Relaxed structures from a DFT study of the reaction O-Ga(NMe2)2* + H2O → O-Ga(NMe2)(OH)* + HNMe2 (co-reactant's ligand exchange; following O-H* + Ga(NMe2)3 → O-Ga(NMe2)2* + HNMe2; the grafted Ga is bonded to one O and one OH of the surface) on hydroxylated wurtzite ZnO(0001), with 5.6 bridging OH per nm²

They can include metastable forms and reference structures, such as a clean host or a free molecule. Learned potentials proposed many of the starting structures, and made any amorphous part.

A slab (C4GaH25N2O55Zn48), relaxed in r2SCAN+rVV10 with the first 54 atoms held:
135
Lattice="11.174 0 0 -5.587 9.677 0 0 0 30" pbc="T T F"
H 0.863 1.576 6
H 6.45 1.576 6
H 0.863 4.802 6
H 6.45 4.802 6
H 0.863 8.027 6
H 6.45 8.027 6
O 0.86 1.577 6.964
O 6.447 1.577 6.964
O 3.672 3.197 6.997
O 9.259 3.197 6.997
O 0.86 4.803 6.964
O 6.447 4.803 6.964
O -1.915 6.423 6.997
O 3.672 6.423 6.997
O 0.86 8.028 6.964
O 6.447 8.029 6.964
O -1.915 9.648 6.997
O 3.672 9.648 6.997
Zn 4.475 1.585 7.592
Zn 10.062 1.585 7.592
Zn 1.898 3.19 7.626
Zn 7.486 3.19 7.626
Zn -1.112 4.81 7.592
Zn 4.475 4.81 7.592
Zn -3.688 6.416 7.626
Zn 1.898 6.416 7.626
Zn -1.112 8.036 7.592
Zn 4.475 8.036 7.592
Zn -3.688 9.642 7.626
Zn 1.898 9.642 7.626
O 4.606 1.587 9.586
O 10.193 1.587 9.586
O 1.752 3.179 9.559
O 7.339 3.179 9.559
O -0.981 4.812 9.586
O 4.606 4.812 9.586
O 1.752 6.405 9.559
O 7.339 6.405 9.559
O -0.981 8.038 9.586
O 4.606 8.038 9.586
O -3.836 9.63 9.559
O 1.752 9.63 9.559
Zn 3.638 3.2 10.166
Zn 9.225 3.2 10.166
Zn -1.949 6.425 10.166
Zn 3.638 6.425 10.166
Zn -1.949 9.651 10.166
Zn 3.638 9.651 10.166
Zn 0.864 1.565 10.272
Zn 6.451 1.565 10.272
Zn 0.864 4.791 10.272
Zn 6.451 4.79 10.272
Zn 0.864 8.016 10.272
Zn 6.451 8.016 10.272
O 3.626 3.202 12.13
O 9.21 3.233 12.125
O 3.598 6.384 12.149
O -1.987 6.457 12.14
O -2.005 9.597 12.118
O 3.571 9.669 12.127
O 0.889 1.569 12.211
O 6.476 1.571 12.217
O 0.886 4.777 12.246
O 6.455 4.802 12.239
O 6.42 8.043 12.203
O 0.891 8.015 12.25
Zn 4.543 1.544 12.649
Zn 10.154 1.593 12.675
Zn -1.028 4.852 12.723
Zn 4.521 8.04 12.688
Zn 4.558 4.793 12.801
Zn -1.013 8.048 12.807
Zn 1.824 3.149 12.916
Zn 7.396 3.182 12.872
Zn 1.791 6.395 12.945
Zn 7.354 6.456 12.872
Zn -3.81 9.625 12.931
Zn 1.774 9.642 12.952
O 4.532 1.453 14.545
O 10.123 1.65 14.597
O 4.403 8.072 14.604
O -1.044 4.941 14.676
O 4.59 4.757 14.778
O 7.282 6.517 14.85
O -0.963 8.043 14.754
O 1.89 3.085 14.91
O 7.449 3.18 14.873
O -3.878 9.597 14.884
O 7.346 0.025 14.979
O 1.79 6.313 14.972
Zn 9.275 0.056 15.327
Zn -1.823 3.267 15.328
Zn 6.278 1.643 15.426
Zn 3.8 3.055 15.41
Zn 0.781 4.65 15.381
Zn 6.479 4.819 15.354
Zn 3.721 6.412 15.395
Zn -1.997 6.509 15.361
Zn 0.701 1.54 15.549
Zn -1.987 9.637 15.454
Zn 0.827 8.009 15.557
Zn 6.165 8.075 15.55
O 10.811 0.096 16.701
O -0.218 3.306 16.652
O 5.149 2.545 16.877
O 5.015 6.802 16.917
O 4.012 0.144 17.292
H 4.736 1.734 17.283
O -1.873 6.709 17.322
O 6.48 4.723 17.387
H 5.948 3.881 17.481
H 5.852 5.491 17.493
H -0.311 3.424 17.602
H 4.686 7.43 17.567
N 0.778 7.929 17.583
H 10.752 0.22 17.653
H 6.824 0.296 17.836
H 0.585 5.838 17.753
H -2.622 6.352 17.813
H 2.27 6.419 17.794
H 2.658 8.901 17.849
C 1.24 6.64 18.108
Ga -1.126 8.301 18.115
C 1.605 8.996 18.159
H 1.22 6.627 19.205
H 1.578 8.971 19.257
N -1.486 8.171 19.92
H 3.755 0.546 20.073
H -1.155 6.109 20.073
C -1.241 6.993 20.71
C -1.645 9.363 20.717
H -0.318 7.06 21.315
H -0.757 9.587 21.334
H -2.065 6.808 21.418
H -2.495 9.269 21.411

A slab (C4GaH23N2O54Zn48), relaxed in r2SCAN+rVV10 with the first 54 atoms held:
132
Lattice="11.174 0 0 -5.587 9.677 0 0 0 30" pbc="T T F"
H 0.863 1.576 6
H 6.45 1.576 6
H 0.863 4.802 6
H 6.45 4.802 6
H 0.863 8.027 6
H 6.45 8.027 6
O 0.86 1.577 6.964
O 6.447 1.577 6.964
O 3.672 3.197 6.997
O 9.259 3.197 6.997
O 0.86 4.803 6.964
O 6.447 4.803 6.964
O -1.915 6.423 6.997
O 3.672 6.423 6.997
O 0.86 8.028 6.964
O 6.447 8.029 6.964
O -1.915 9.648 6.997
O 3.672 9.648 6.997
Zn 4.475 1.585 7.592
Zn 10.062 1.585 7.592
Zn 1.898 3.19 7.626
Zn 7.486 3.19 7.626
Zn -1.112 4.81 7.592
Zn 4.475 4.81 7.592
Zn -3.688 6.416 7.626
Zn 1.898 6.416 7.626
Zn -1.112 8.036 7.592
Zn 4.475 8.036 7.592
Zn -3.688 9.642 7.626
Zn 1.898 9.642 7.626
O 4.606 1.587 9.586
O 10.193 1.587 9.586
O 1.752 3.179 9.559
O 7.339 3.179 9.559
O -0.981 4.812 9.586
O 4.606 4.812 9.586
O 1.752 6.405 9.559
O 7.339 6.405 9.559
O -0.981 8.038 9.586
O 4.606 8.038 9.586
O -3.836 9.63 9.559
O 1.752 9.63 9.559
Zn 3.638 3.2 10.166
Zn 9.225 3.2 10.166
Zn -1.949 6.425 10.166
Zn 3.638 6.425 10.166
Zn -1.949 9.651 10.166
Zn 3.638 9.651 10.166
Zn 0.864 1.565 10.272
Zn 6.451 1.565 10.272
Zn 0.864 4.791 10.272
Zn 6.451 4.79 10.272
Zn 0.864 8.016 10.272
Zn 6.451 8.016 10.272
O 3.609 3.169 12.111
O 9.192 3.227 12.142
O 3.589 6.392 12.142
O -1.97 6.452 12.137
O -1.999 9.593 12.115
O 3.578 9.654 12.14
O 0.868 1.565 12.213
O 6.496 1.601 12.226
O 0.887 4.774 12.245
O 6.458 4.81 12.225
O 6.419 8.043 12.206
O 0.897 8.029 12.252
Zn 4.559 1.537 12.649
Zn 10.139 1.59 12.698
Zn -1.027 4.841 12.724
Zn 4.549 4.774 12.717
Zn 4.525 8.029 12.712
Zn -1.008 8.048 12.808
Zn 1.818 3.14 12.912
Zn 7.384 3.218 12.934
Zn 1.782 6.398 12.939
Zn 7.368 6.452 12.858
Zn -3.803 9.63 12.919
Zn 1.774 9.661 12.959
O 4.564 1.428 14.538
O 10.09 1.627 14.631
O 4.425 8.004 14.648
O 4.526 4.683 14.657
O -1.025 4.917 14.679
O 7.329 6.509 14.821
O -0.941 8.032 14.754
O 1.876 3.062 14.9
O -3.851 9.61 14.87
O 7.358 0.055 14.992
O 7.405 3.313 14.965
O 1.788 6.308 14.971
Zn 9.287 0 15.346
Zn -1.843 3.266 15.344
Zn 3.724 6.326 15.336
Zn -1.97 6.492 15.349
Zn 3.783 3.016 15.399
Zn 0.791 4.63 15.374
Zn 6.318 4.92 15.422
Zn 6.287 1.691 15.459
Zn 0.847 8.025 15.55
Zn 6.225 8.061 15.533
Zn -1.961 9.634 15.455
Zn 0.694 1.523 15.552
O -0.214 3.268 16.657
O 5.345 6.324 16.667
O 5.283 9.649 16.679
O 5.161 2.663 16.829
O 4.067 0.148 17.284
H 4.779 1.886 17.298
O -1.837 6.71 17.321
H -0.28 3.358 17.612
H 5.239 6.185 17.613
N 0.83 7.922 17.58
H 5.226 9.651 17.639
H 0.63 5.831 17.735
H 2.318 6.404 17.74
H 6.897 0.284 17.831
H -2.627 6.477 17.82
H 2.72 8.87 17.846
C 1.295 6.627 18.082
Ga -1.067 8.309 18.101
C 1.669 8.981 18.155
H 1.304 6.604 19.179
H 1.643 8.956 19.253
N -1.478 8.158 19.9
H 3.71 0.525 20.046
H -1.059 6.114 20.067
C -1.153 7.003 20.696
C -1.642 9.354 20.692
H -0.209 7.113 21.263
H -0.739 9.611 21.275
H -1.939 6.799 21.44
H -2.463 9.241 21.417

A slab (C2GaH18NO55Zn48), relaxed in r2SCAN+rVV10 with the first 54 atoms held:
125
Lattice="11.174 0 0 -5.587 9.677 0 0 0 30" pbc="T T F"
H 0.863 1.576 6
H 6.45 1.576 6
H 0.863 4.802 6
H 6.45 4.802 6
H 0.863 8.027 6
H 6.45 8.027 6
O 0.86 1.577 6.964
O 6.447 1.577 6.964
O 3.672 3.197 6.997
O 9.259 3.197 6.997
O 0.86 4.803 6.964
O 6.447 4.803 6.964
O -1.915 6.423 6.997
O 3.672 6.423 6.997
O 0.86 8.028 6.964
O 6.447 8.029 6.964
O -1.915 9.648 6.997
O 3.672 9.648 6.997
Zn 4.475 1.585 7.592
Zn 10.062 1.585 7.592
Zn 1.898 3.19 7.626
Zn 7.486 3.19 7.626
Zn -1.112 4.81 7.592
Zn 4.475 4.81 7.592
Zn -3.688 6.416 7.626
Zn 1.898 6.416 7.626
Zn -1.112 8.036 7.592
Zn 4.475 8.036 7.592
Zn -3.688 9.642 7.626
Zn 1.898 9.642 7.626
O 4.606 1.587 9.586
O 10.193 1.587 9.586
O 1.752 3.179 9.559
O 7.339 3.179 9.559
O -0.981 4.812 9.586
O 4.606 4.812 9.586
O 1.752 6.405 9.559
O 7.339 6.405 9.559
O -0.981 8.038 9.586
O 4.606 8.038 9.586
O -3.836 9.63 9.559
O 1.752 9.63 9.559
Zn 3.638 3.2 10.166
Zn 9.225 3.2 10.166
Zn -1.949 6.425 10.166
Zn 3.638 6.425 10.166
Zn -1.949 9.651 10.166
Zn 3.638 9.651 10.166
Zn 0.864 1.565 10.272
Zn 6.451 1.565 10.272
Zn 0.864 4.791 10.272
Zn 6.451 4.79 10.272
Zn 0.864 8.016 10.272
Zn 6.451 8.016 10.272
O 3.61 3.167 12.111
O 9.192 3.226 12.142
O 3.59 6.391 12.142
O -1.969 6.454 12.139
O -1.997 9.591 12.115
O 3.579 9.653 12.139
O 0.869 1.566 12.213
O 6.494 1.602 12.226
O 0.887 4.774 12.244
O 6.459 4.811 12.224
O 6.419 8.044 12.205
O 0.896 8.029 12.254
Zn 4.558 1.535 12.652
Zn 10.14 1.59 12.697
Zn -1.026 4.841 12.723
Zn 4.549 4.773 12.716
Zn 4.526 8.028 12.713
Zn -1.008 8.049 12.818
Zn 1.818 3.14 12.912
Zn 7.384 3.22 12.933
Zn 1.783 6.397 12.937
Zn 7.368 6.453 12.856
Zn -3.802 9.63 12.919
Zn 1.776 9.663 12.954
O 4.564 1.421 14.542
O 10.092 1.626 14.63
O 4.426 8.001 14.649
O 4.526 4.68 14.655
O -1.026 4.914 14.678
O 7.327 6.511 14.818
O -0.94 8.033 14.767
O 1.877 3.063 14.901
O -3.851 9.612 14.869
O 7.363 0.06 14.983
O 7.404 3.316 14.965
O 1.789 6.306 14.969
Zn -1.843 3.263 15.341
Zn 3.724 6.322 15.338
Zn -1.974 6.487 15.347
Zn 3.703 9.675 15.344
Zn 3.783 3.015 15.397
Zn 0.789 4.631 15.377
Zn 6.317 4.924 15.423
Zn 6.29 1.694 15.454
Zn 0.862 8.025 15.541
Zn 6.227 8.061 15.536
Zn -1.965 9.635 15.464
Zn 0.695 1.524 15.551
O -0.215 3.269 16.657
O 5.34 6.318 16.664
O 5.288 9.647 16.678
O 5.163 2.657 16.828
O 4.021 0.149 17.309
H 4.776 1.887 17.304
O -1.798 6.739 17.305
H -0.27 3.352 17.613
H 5.245 6.177 17.61
N 0.871 7.961 17.571
H 5.231 9.645 17.637
H 0.667 5.871 17.73
H 6.95 0.323 17.806
H 2.351 6.448 17.807
H 2.764 8.901 17.828
H -2.37 6.298 17.938
C 1.314 6.668 18.104
Ga -1.016 8.319 18.072
C 1.715 9.02 18.138
H 1.264 6.655 19.199
H 1.687 9.002 19.235
O -1.18 7.988 19.848
H -1.561 8.734 20.316

A slab (C2GaH18NO55Zn48), relaxed in r2SCAN+rVV10 with the first 54 atoms held:
125
Lattice="11.174 0 0 -5.587 9.677 0 0 0 30" pbc="T T F"
H 0.863 1.576 6
H 6.45 1.576 6
H 0.863 4.802 6
H 6.45 4.802 6
H 0.863 8.027 6
H 6.45 8.027 6
O 0.86 1.577 6.964
O 6.447 1.577 6.964
O 3.672 3.197 6.997
O 9.259 3.197 6.997
O 0.86 4.803 6.964
O 6.447 4.803 6.964
O -1.915 6.423 6.997
O 3.672 6.423 6.997
O 0.86 8.028 6.964
O 6.447 8.029 6.964
O -1.915 9.648 6.997
O 3.672 9.648 6.997
Zn 4.475 1.585 7.592
Zn 10.062 1.585 7.592
Zn 1.898 3.19 7.626
Zn 7.486 3.19 7.626
Zn -1.112 4.81 7.592
Zn 4.475 4.81 7.592
Zn -3.688 6.416 7.626
Zn 1.898 6.416 7.626
Zn -1.112 8.036 7.592
Zn 4.475 8.036 7.592
Zn -3.688 9.642 7.626
Zn 1.898 9.642 7.626
O 4.606 1.587 9.586
O 10.193 1.587 9.586
O 1.752 3.179 9.559
O 7.339 3.179 9.559
O -0.981 4.812 9.586
O 4.606 4.812 9.586
O 1.752 6.405 9.559
O 7.339 6.405 9.559
O -0.981 8.038 9.586
O 4.606 8.038 9.586
O -3.836 9.63 9.559
O 1.752 9.63 9.559
Zn 3.638 3.2 10.166
Zn 9.225 3.2 10.166
Zn -1.949 6.425 10.166
Zn 3.638 6.425 10.166
Zn -1.949 9.651 10.166
Zn 3.638 9.651 10.166
Zn 0.864 1.565 10.272
Zn 6.451 1.565 10.272
Zn 0.864 4.791 10.272
Zn 6.451 4.79 10.272
Zn 0.864 8.016 10.272
Zn 6.451 8.016 10.272
O 3.61 3.167 12.11
O 9.193 3.227 12.143
O 3.59 6.392 12.142
O -1.97 6.452 12.138
O -1.997 9.592 12.114
O 3.579 9.653 12.139
O 0.868 1.565 12.213
O 6.496 1.601 12.226
O 0.886 4.775 12.245
O 6.459 4.81 12.225
O 6.419 8.042 12.205
O 0.897 8.029 12.253
Zn 4.56 1.536 12.65
Zn 10.139 1.59 12.698
Zn -1.027 4.842 12.727
Zn 4.55 4.774 12.716
Zn 4.525 8.029 12.712
Zn -1.007 8.048 12.811
Zn 1.818 3.139 12.91
Zn 7.384 3.219 12.935
Zn 1.782 6.397 12.939
Zn 7.367 6.452 12.858
Zn -3.802 9.63 12.917
Zn 1.775 9.662 12.958
O 4.565 1.425 14.539
O 10.091 1.625 14.631
O 4.426 8.003 14.649
O 4.527 4.681 14.655
O -1.026 4.918 14.683
O 7.327 6.508 14.821
O -0.938 8.031 14.758
O 1.877 3.062 14.897
O -3.849 9.611 14.866
O 7.361 0.056 14.99
O 7.406 3.313 14.965
O 1.79 6.306 14.972
Zn 9.29 -0.001 15.349
Zn -1.842 3.264 15.344
Zn 3.727 6.323 15.335
Zn 3.782 3.015 15.396
Zn 0.791 4.628 15.374
Zn 6.317 4.918 15.426
Zn -1.973 6.494 15.35
Zn 6.288 1.691 15.46
Zn 0.855 8.024 15.546
Zn 6.227 8.062 15.532
Zn -1.961 9.634 15.457
Zn 0.695 1.522 15.551
O -0.211 3.265 16.655
O 5.345 6.319 16.668
O 5.291 9.646 16.678
O 5.165 2.672 16.824
O 4.047 0.149 17.291
H 4.784 1.91 17.314
O -1.848 6.735 17.323
H -0.269 3.341 17.611
H 5.235 6.175 17.612
N 0.846 7.932 17.579
H 5.25 9.644 17.638
H 0.617 5.843 17.735
H 6.948 0.288 17.818
H 2.31 6.397 17.77
H -2.623 6.479 17.832
H 2.751 8.849 17.837
C 1.284 6.633 18.092
Ga -1.041 8.325 18.089
C 1.703 8.981 18.149
H 1.275 6.613 19.19
H 1.676 8.964 19.246
O -1.293 8.171 19.875
H -1.019 7.319 20.22

A slab (C2GaH18NO55Zn48), relaxed in r2SCAN+rVV10 with the first 54 atoms held:
125
Lattice="11.174 0 0 -5.587 9.677 0 0 0 30" pbc="T T F"
H 0.863 1.576 6
H 6.45 1.576 6
H 0.863 4.802 6
H 6.45 4.802 6
H 0.863 8.027 6
H 6.45 8.027 6
O 0.86 1.577 6.964
O 6.447 1.577 6.964
O 3.672 3.197 6.997
O 9.259 3.197 6.997
O 0.86 4.803 6.964
O 6.447 4.803 6.964
O -1.915 6.423 6.997
O 3.672 6.423 6.997
O 0.86 8.028 6.964
O 6.447 8.029 6.964
O -1.915 9.648 6.997
O 3.672 9.648 6.997
Zn 4.475 1.585 7.592
Zn 10.062 1.585 7.592
Zn 1.898 3.19 7.626
Zn 7.486 3.19 7.626
Zn -1.112 4.81 7.592
Zn 4.475 4.81 7.592
Zn -3.688 6.416 7.626
Zn 1.898 6.416 7.626
Zn -1.112 8.036 7.592
Zn 4.475 8.036 7.592
Zn -3.688 9.642 7.626
Zn 1.898 9.642 7.626
O 4.606 1.587 9.586
O 10.193 1.587 9.586
O 1.752 3.179 9.559
O 7.339 3.179 9.559
O -0.981 4.812 9.586
O 4.606 4.812 9.586
O 1.752 6.405 9.559
O 7.339 6.405 9.559
O -0.981 8.038 9.586
O 4.606 8.038 9.586
O -3.836 9.63 9.559
O 1.752 9.63 9.559
Zn 3.638 3.2 10.166
Zn 9.225 3.2 10.166
Zn -1.949 6.425 10.166
Zn 3.638 6.425 10.166
Zn -1.949 9.651 10.166
Zn 3.638 9.651 10.166
Zn 0.864 1.565 10.272
Zn 6.451 1.565 10.272
Zn 0.864 4.791 10.272
Zn 6.451 4.79 10.272
Zn 0.864 8.016 10.272
Zn 6.451 8.016 10.272
O 3.61 3.168 12.112
O 9.192 3.227 12.142
O 3.59 6.392 12.142
O -1.968 6.454 12.138
O -1.998 9.591 12.116
O 3.58 9.654 12.139
O 0.869 1.565 12.213
O 6.494 1.602 12.226
O 0.888 4.774 12.244
O 6.458 4.81 12.224
O 6.419 8.043 12.205
O 0.896 8.029 12.254
Zn 4.558 1.535 12.652
Zn 10.14 1.59 12.696
Zn -1.026 4.841 12.722
Zn 4.548 4.774 12.717
Zn 4.526 8.029 12.713
Zn -1.008 8.049 12.818
Zn 1.818 3.14 12.912
Zn 7.384 3.22 12.933
Zn 1.782 6.397 12.937
Zn 7.368 6.453 12.855
Zn -3.803 9.629 12.92
Zn 1.776 9.663 12.954
O 4.563 1.423 14.542
O 10.093 1.628 14.629
O 4.425 8.003 14.649
O 4.526 4.682 14.657
O -1.026 4.916 14.677
O 7.329 6.508 14.816
O -0.939 8.034 14.767
O 1.876 3.062 14.901
O -3.852 9.608 14.87
O 7.363 0.061 14.983
O 7.405 3.315 14.964
O 1.789 6.305 14.969
Zn 9.29 0.001 15.345
Zn -1.842 3.265 15.34
Zn 3.724 6.325 15.336
Zn -1.974 6.488 15.347
Zn 3.783 3.016 15.397
Zn 0.789 4.63 15.378
Zn 6.318 4.922 15.423
Zn 6.289 1.694 15.453
Zn 0.863 8.026 15.541
Zn 6.226 8.057 15.539
Zn -1.965 9.636 15.465
Zn 0.696 1.523 15.551
O -0.215 3.273 16.657
O 5.344 6.327 16.662
O 5.286 9.652 16.679
O 5.166 2.664 16.826
O 4.023 0.153 17.309
H 4.78 1.897 17.306
O -1.798 6.744 17.304
H -0.27 3.358 17.613
H 5.253 6.195 17.61
N 0.873 7.964 17.571
H 5.228 9.655 17.638
H 0.672 5.873 17.729
H 6.954 0.326 17.8
H 2.354 6.453 17.812
H 2.767 8.902 17.826
H -2.363 6.298 17.939
C 1.316 6.672 18.105
Ga -1.013 8.323 18.072
C 1.717 9.024 18.136
H 1.262 6.659 19.2
H 1.689 9.008 19.233
O -1.176 7.991 19.848
H -1.568 8.733 20.314

A slab (C2GaH18NO55Zn48), relaxed in r2SCAN+rVV10 with the first 54 atoms held:
125
Lattice="11.174 0 0 -5.587 9.677 0 0 0 30" pbc="T T F"
H 0.863 1.576 6
H 6.45 1.576 6
H 0.863 4.802 6
H 6.45 4.802 6
H 0.863 8.027 6
H 6.45 8.027 6
O 0.86 1.577 6.964
O 6.447 1.577 6.964
O 3.672 3.197 6.997
O 9.259 3.197 6.997
O 0.86 4.803 6.964
O 6.447 4.803 6.964
O -1.915 6.423 6.997
O 3.672 6.423 6.997
O 0.86 8.028 6.964
O 6.447 8.029 6.964
O -1.915 9.648 6.997
O 3.672 9.648 6.997
Zn 4.475 1.585 7.592
Zn 10.062 1.585 7.592
Zn 1.898 3.19 7.626
Zn 7.486 3.19 7.626
Zn -1.112 4.81 7.592
Zn 4.475 4.81 7.592
Zn -3.688 6.416 7.626
Zn 1.898 6.416 7.626
Zn -1.112 8.036 7.592
Zn 4.475 8.036 7.592
Zn -3.688 9.642 7.626
Zn 1.898 9.642 7.626
O 4.606 1.587 9.586
O 10.193 1.587 9.586
O 1.752 3.179 9.559
O 7.339 3.179 9.559
O -0.981 4.812 9.586
O 4.606 4.812 9.586
O 1.752 6.405 9.559
O 7.339 6.405 9.559
O -0.981 8.038 9.586
O 4.606 8.038 9.586
O -3.836 9.63 9.559
O 1.752 9.63 9.559
Zn 3.638 3.2 10.166
Zn 9.225 3.2 10.166
Zn -1.949 6.425 10.166
Zn 3.638 6.425 10.166
Zn -1.949 9.651 10.166
Zn 3.638 9.651 10.166
Zn 0.864 1.565 10.272
Zn 6.451 1.565 10.272
Zn 0.864 4.791 10.272
Zn 6.451 4.79 10.272
Zn 0.864 8.016 10.272
Zn 6.451 8.016 10.272
O 3.61 3.167 12.111
O 9.193 3.227 12.142
O 3.59 6.392 12.141
O -1.968 6.454 12.138
O -1.998 9.591 12.116
O 3.579 9.653 12.139
O 0.87 1.564 12.214
O 6.494 1.602 12.226
O 0.887 4.773 12.244
O 6.459 4.81 12.224
O 6.419 8.044 12.205
O 0.895 8.029 12.254
Zn 4.558 1.535 12.652
Zn 10.14 1.59 12.696
Zn -1.027 4.842 12.725
Zn 4.549 4.774 12.715
Zn 4.526 8.029 12.712
Zn -1.008 8.049 12.818
Zn 1.818 3.139 12.912
Zn 7.384 3.22 12.932
Zn 1.782 6.397 12.936
Zn 7.367 6.453 12.855
Zn -3.802 9.629 12.923
Zn 1.776 9.662 12.955
O 4.563 1.424 14.542
O 10.093 1.626 14.629
O 4.425 8.003 14.648
O 4.526 4.683 14.655
O -1.026 4.916 14.679
O 7.327 6.507 14.816
O -0.94 8.033 14.767
O 1.876 3.062 14.9
O -3.851 9.608 14.875
O 7.362 0.06 14.985
O 7.406 3.315 14.963
O 1.789 6.304 14.967
Zn 9.29 0 15.344
Zn -1.842 3.263 15.341
Zn 3.723 6.325 15.335
Zn -1.976 6.488 15.347
Zn 3.783 3.018 15.396
Zn 0.79 4.63 15.377
Zn 6.316 4.921 15.425
Zn 6.289 1.694 15.453
Zn 0.861 8.023 15.542
Zn 6.225 8.056 15.54
Zn -1.964 9.636 15.466
Zn 0.694 1.523 15.553
O -0.215 3.268 16.657
O 5.342 6.325 16.662
O 5.283 9.649 16.68
O 5.168 2.674 16.822
O 4.054 0.159 17.304
H 4.789 1.907 17.306
O -1.807 6.754 17.303
H -0.268 3.348 17.614
H 5.25 6.19 17.609
N 0.876 7.947 17.571
H 5.214 9.65 17.638
H 0.652 5.858 17.723
H 6.983 0.303 17.804
H 2.342 6.419 17.802
H 2.781 8.86 17.833
H -2.374 6.31 17.939
C 1.307 6.648 18.099
Ga -1.006 8.323 18.073
C 1.732 8.996 18.14
H 1.257 6.631 19.195
H 1.701 8.98 19.237
O -1.181 7.993 19.848
H -1.571 8.738 20.311
